DFT results

| Formula | Symmetry | Case | Theory | Remark | Total spin moment ms of the cell [Bohr magnetons] | max. atomic spin moment ms [Bohr magnetons] |
|---|---|---|---|---|---|---|
| trigonal ordered W0.75Mo0.25S0.75Se1.25 | P3m1 | substitutional P impurity at the Se site (site 1 of 5), 1 out of 15 | PBE0 | doubtful | 0.111 | 0.031 |
| AgNCO | Cmcm | Si substituting for O, 1 in 8 | mTASK | - | 1.998 | 0.372 |